DFT results

[B2GP-PLYP-D3(BJ)//ωB97X-D3(BJ)] dissociative attachment of a free electron to TeOF₂ (gas phase, products TeOF⁻ and F) (remark: not checked against measurements): thermodynamic threshold energy at 0 K = 2.13 eV
[r2SCAN-D4//ωB97X-D3(BJ)] the gas-phase ion-pair formation e⁻ + ZnH(CF3) → ZnH⁺ + CF3⁻ + e⁻ (remark: not checked against measurements): thermodynamic threshold energy at 0 K = 9.52 eV
[B2GP-PLYP-D3(BJ)//ωB97X-D3(BJ)] dissociative attachment of a free electron to TeCl(NCO) (gas phase, products Te(NCO)⁻ and Cl) (remark: not checked against measurements): thermodynamic threshold energy at 0 K = 0.06 eV
[PBE0-D3(BJ)//ωB97X-D3(BJ)] the gas-phase dissociative electron attachment e⁻ + ZnEtBr → ZnEt + Br⁻ (remark: not checked against measurements): thermodynamic threshold energy at 0 K = 0.78 eV